Computed values

Q: What does PET-OMat-S (machine-learned potential) give for an arsenic dopant on a tellurium site in palladium manganese telluride Pd2MnTe4 (I41/amd, No. 141) (substitution level 1/16)?
A: The substitution energy is 0.45 eV.

Task: estimate the GGA-PBEsol result for a (001)-oriented arsenopyrite-type RhSb2 surface (thickness t = 9.0 Å).
Answer: specific surface energy 1.01 J m⁻²